Simulation summary

Calculations on PdPt3Ge2 (space group Pmc21) with r2SCAN yield a permittivity at 633 nm (ε1) of -0.31 and a permittivity at 633 nm (ε2) of 23.
With r2SCAN, we obtain for V2Fe3Si (space group P63/mmc) a permittivity at 633 nm (ε1) of 2.9 and a permittivity at 633 nm (ε2) of 27.
With r2SCAN, we obtain for CoIr7 (space group Fm-3m) a permittivity at 633 nm (ε1) of -21 and a permittivity at 633 nm (ε2) of 36.
Calculations on Sc5Rh2 (space group C2/c) with r2SCAN yield a permittivity at 633 nm (ε1) of -0.87 and a permittivity at 633 nm (ε2) of 18.
Calculations on Y6Sb5Se (space group C2/m) with r2SCAN+rVV10 yield a permittivity at 633 nm (ε1) of 10 and a permittivity at 633 nm (ε2) of 11.
With r2SCAN, we obtain for CaLaZn4 (space group Imm2) a permittivity at 633 nm (ε1) of -12 and a permittivity at 633 nm (ε2) of 17.
With r2SCAN, we obtain for Ca2Pt3CuGe4 (space group P-4m2) a permittivity at 633 nm (ε1) of -11 and a permittivity at 633 nm (ε2) of 13.
Calculations on Ag4In (space group I4/m) with r2SCAN yield a permittivity at 633 nm (ε1) of -14 and a permittivity at 633 nm (ε2) of 6.9.
Calculations on Sn5SbTe4 (space group I4/mmm) with r2SCAN+rVV10 yield a permittivity at 633 nm (ε1) of -29 and a permittivity at 633 nm (ε2) of 36.
Calculations on Sc4Pd5Zn (space group P4/mmm) with r2SCAN yield a permittivity at 633 nm (ε1) of -3.4 and a permittivity at 633 nm (ε2) of 8.2.
Calculations on TaMnPt2 (space group P4/mmm) with r2SCAN yield a permittivity at 633 nm (ε1) of 7.1 and a permittivity at 633 nm (ε2) of 33.
With r2SCAN, we obtain for Mg12In3Ga (space group P4/mmm) a permittivity at 633 nm (ε1) of -28 and a permittivity at 633 nm (ε2) of 17.
Calculations on Ca2MgPt3 (space group R-3m) with r2SCAN yield a permittivity at 633 nm (ε1) of -1.1 and a permittivity at 633 nm (ε2) of 16.
With r2SCAN, we obtain for La2Au6Ga3 (space group R-3c) a permittivity at 633 nm (ε1) of -3.5 and a permittivity at 633 nm (ε2) of 20.
With r2SCAN, we obtain for CaLaPtSi3 (space group Fmmm) a permittivity at 633 nm (ε1) of 11 and a permittivity at 633 nm (ε2) of 20.
Calculations on YMg11Zn (space group C2/m) with r2SCAN yield a permittivity at 633 nm (ε1) of -25 and a permittivity at 633 nm (ε2) of 24.
With r2SCAN, we obtain for ScRuRhIn (space group F-43m) a permittivity at 633 nm (ε1) of -0.21 and a permittivity at 633 nm (ε2) of 15.
Calculations on Ta6NiRh (space group Pm-3) with r2SCAN yield a permittivity at 633 nm (ε1) of -5.0 and a permittivity at 633 nm (ε2) of 39.
Calculations on Zr3Zn3Al2 (space group Cmcm) with r2SCAN yield a permittivity at 633 nm (ε1) of -2.1 and a permittivity at 633 nm (ε2) of 16.
Calculations on Cu3Au2Ge (space group Cmmm) with r2SCAN yield a permittivity at 633 nm (ε1) of -12 and a permittivity at 633 nm (ε2) of 15.
With r2SCAN, we obtain for Nb6NiRu5 (space group C2/m) a permittivity at 633 nm (ε1) of 1.9 and a permittivity at 633 nm (ε2) of 38.
Calculations on Ba2Cu2Sn (space group C2/c) with r2SCAN yield a permittivity at 633 nm (ε1) of -3.0 and a permittivity at 633 nm (ε2) of 16.
Calculations on FeIr2Al4 (space group R-3m) with r2SCAN yield a permittivity at 633 nm (ε1) of -7.3 and a permittivity at 633 nm (ε2) of 17.
With r2SCAN, we obtain for YScPd2 (space group P4/mmm) a permittivity at 633 nm (ε1) of -5.6 and a permittivity at 633 nm (ε2) of 7.1.
Calculations on CeHf3N4 (space group R-3m) with r2SCAN yield a permittivity at 633 nm (ε1) of -12 and a permittivity at 633 nm (ε2) of 9.4.
With r2SCAN, we obtain for MgGa (space group Cmcm) a permittivity at 633 nm (ε1) of 21 and a permittivity at 633 nm (ε2) of 17.
Calculations on BaCoZnP (space group P4/nmm) with r2SCAN+rVV10 yield a permittivity at 633 nm (ε1) of -5.9 and a permittivity at 633 nm (ε2) of 8.9.
With r2SCAN, we obtain for Zn2Ga5 (space group R-3m) a permittivity at 633 nm (ε1) of -37 and a permittivity at 633 nm (ε2) of 18.
Calculations on BaGa4Al3 (space group P4/mmm) with r2SCAN yield a permittivity at 633 nm (ε1) of -4.0 and a permittivity at 633 nm (ε2) of 27.
With r2SCAN, we obtain for LaRhPdIn (space group P-3m1) a permittivity at 633 nm (ε1) of -2.4 and a permittivity at 633 nm (ε2) of 13.
Calculations on Ca2RuGa3 (space group P63/mmc) with r2SCAN yield a permittivity at 633 nm (ε1) of 7.0 and a permittivity at 633 nm (ε2) of 21.
With r2SCAN+rVV10, we obtain for Ba4Zn3 (space group I4/mmm) a permittivity at 633 nm (ε1) of -4.5 and a permittivity at 633 nm (ε2) of 12.